Computed values

## zinc iodate (Zn(IO3)2) [#4]
at 1550 nm, r2SCAN carried to HSE06's gap by Miller's rule results
d_max (all polarizations parallel, 1550 nm): 7.80 pm/V
orientationally averaged second-order non-linear coefficient d for a 1550 nm pump: 6.14 pm/V
phase-matched second-harmonic figure of merit d_eff²/n³ at a fundamental wavelength of 1550 nm: 1.16 pm²/V²
max. d_eff (phase-matched, λ = 1550 nm): 2.86 pm/V